DFT (r2SCAN) gives Ti3VC2Sn2 (P3m1) a density of states within about 0.2 eV of the Fermi level of 0.548 states/eV per atom.

DFT-PBEsol gives Ga2InNSb2 (Imm2) a density of states within about 0.2 eV of the Fermi level of 0.093 states/eV per atom, a shear modulus (Hill average) of 32.79 GPa, a Young's modulus (Hill average) of 84.62 GPa, a Poisson's ratio (Hill average) of 0.290, a longitudinal speed of sound in a polycrystal of 4.263 km/s and a transverse speed of sound in a polycrystal of 2.317 km/s.

rVV10 predicts that Au5Cu (P4/mmm) has a density of states within about 0.2 eV of the Fermi level of 0.273 states/eV per atom.

hybrid DFT (HSE06) predicts that CuIr2Nb (I4/mmm) has a density of states within about 0.2 eV of the Fermi level of 0.374 states/eV per atom and a mean Fermi velocity of 7.003 10⁵ m/s.

r2SCAN+rVV10 predicts that Ni3SiZn3 (R-3m) (remark: doubtful) has a density of states within about 0.2 eV of the Fermi level of 0.468 states/eV per atom.

GAM gives CuSn (P6/mmm) a density of states within about 0.2 eV of the Fermi level of 0.422 states/eV per atom and an energy relative to the P63/mmc structure of -42.71 meV/atom.

DFT (r2SCAN) predicts that ZnNi2In (Pmm2) (on the lattice of ZnPt2In) has a density of states within about 0.2 eV of the Fermi level of 0.514 states/eV per atom and a mean Fermi velocity of 5.580 10⁵ m/s.

WC predicts that Li5Mg (P-62m) has a density of states within about 0.2 eV of the Fermi level of 0.465 states/eV per atom.

vdW-DF2 predicts that Co2Si6W (C222) has a density of states within about 0.2 eV of the Fermi level of 0.735 states/eV per atom.

rVV10 predicts that PSc2Sn (Cmcm) has a density of states within about 0.2 eV of the Fermi level of 0.417 states/eV per atom.

DFT-PBEsol gives Cu4PtTi (F-43m) a density of states within about 0.2 eV of the Fermi level of 0.414 states/eV per atom, a shear modulus (Hill average) of 77.87 GPa, a Young's modulus (Hill average) of 206.0 GPa, an elastic constant C11 of 303.3 GPa, an elastic constant C12 of 138.4 GPa and an elastic constant C44 of 74.97 GPa.

DFT (LDA) predicts that GaIn3S4Te2 (Cm) has a density of states within about 0.2 eV of the Fermi level of 0.097 states/eV per atom.

rSCAN gives AlB2-type ScZn2 (-3% biaxial strain in the (0001) plane, other dimensions held) a density of states within about 0.2 eV of the Fermi level of 0.532 states/eV per atom and a mean Fermi velocity of 5.598 10⁵ m/s.

r2SCAN+rVV10 gives AlCo4Ga3Y2 (Amm2) a density of states within about 0.2 eV of the Fermi level of 0.560 states/eV per atom.

DFT (LDA) predicts that VPd5 (Cmmm) has a density of states within about 0.2 eV of the Fermi level of 1.113 states/eV per atom, a spin polarisation near the Fermi level of 21.21 % and a largest spin moment on one atom of 0.470 μB.

rVV10 predicts that Hf2S2SeTe (P3m1) (on the lattice of Ti2S2SeTe) has a density of states within about 0.2 eV of the Fermi level of 0.285 states/eV per atom.

r2SCAN+SOC gives TeTi2 (P63/mmc) a density of states within about 0.2 eV of the Fermi level of 0.716 states/eV per atom.

OFR2 gives AuHfMnTi (P4mm) a density of states within about 0.2 eV of the Fermi level of 0.779 states/eV per atom and a mean Fermi velocity of 3.402 10⁵ m/s.

DFT (LDA) gives Ga2GeTe4 (C2/m) a density of states within about 0.2 eV of the Fermi level of 0.295 states/eV per atom.

OFR2 predicts that AgAlScZn (F-43m) (+2% biaxial strain in the (001) plane) (remark: doubtful: the average over energy may be far from the value at the Fermi level itself, and can even change the other way) has a density of states within about 0.2 eV of the Fermi level of 0.307 states/eV per atom.

hybrid DFT (HSE06) gives Co3FeMn4 (Im-3m) a density of states within about 0.2 eV of the Fermi level of 0.527 states/eV per atom, a spin polarisation near the Fermi level of -59.20 % and a largest spin moment on one atom of 3.901 μB.

OFR2 gives Sc2PBi (P63/mmc) (+0.5% biaxial strain in the (11-20) plane) a density of states within about 0.2 eV of the Fermi level of 0.490 states/eV per atom, an energy relative to the unstrained cell of 0.463 meV/atom and a mean in-plane stress, positive in tension of 0.582 GPa.

HISS gives CTa2Zr (Cmmm) (-1% biaxial strain in the (001) plane) a density of states within about 0.2 eV of the Fermi level of 0.412 states/eV per atom, a mean Fermi velocity of 5.133 10⁵ m/s, an energy relative to the unstrained cell of 5.109 meV/atom and a mean in-plane stress, positive in tension of -5.159 GPa.

HISS gives MoN2Zr (Amm2) a density of states within about 0.2 eV of the Fermi level of 0.154 states/eV per atom.

MS2 gives CuInMg (F-43m) a density of states within about 0.2 eV of the Fermi level of 0.389 states/eV per atom and a mean Fermi velocity of 10.96 10⁵ m/s.

WC gives HfLu3Pd4 (Cm) (+1.6% uniaxial strain along [001]) a density of states within about 0.2 eV of the Fermi level of 0.585 states/eV per atom.

hybrid DFT (HSE06) gives Pt5Au (Cmmm) a density of states within about 0.2 eV of the Fermi level of 0.781 states/eV per atom.

optB88-vdW gives Zr2AlC (R3m) a density of states within about 0.2 eV of the Fermi level of 0.375 states/eV per atom and a mean Fermi velocity of 4.410 10⁵ m/s.

mBEEF gives FeLaSi3 (I4mm) a density of states within about 0.2 eV of the Fermi level of 0.444 states/eV per atom.

hybrid DFT (HSE06) gives C11b AlCr2 (-0.8% biaxial strain in the (110) plane) a density of states within about 0.2 eV of the Fermi level of 0.459 states/eV per atom, a mean Fermi velocity of 4.979 10⁵ m/s, an energy relative to the unstrained cell of 2.258 meV/atom and a mean in-plane stress, positive in tension of -3.576 GPa.

DFT (LDA) gives Ru2Si (Fm-3m) a density of states within about 0.2 eV of the Fermi level of 1.066 states/eV per atom and a mean Fermi velocity of 5.149 10⁵ m/s.

PBEsol+SOC predicts that CoLa3Sn (Pm-3m) has a density of states within about 0.2 eV of the Fermi level of 0.770 states/eV per atom.